compound, space group, functional, bulk modulus [GPa]
hexagonal Ti3Cr2Ge3, P6_3/mcm, DFT-PBEsol, 173
orthorhombic RuMo7S16, Amm2, r2SCAN+rVV10, 55
monoclinic Y(NO3)3, P2_1/c, r2SCAN+rVV10, 28
monoclinic Lu8Y7MoO18(O2)7, Cm, DFT (r2SCAN), 152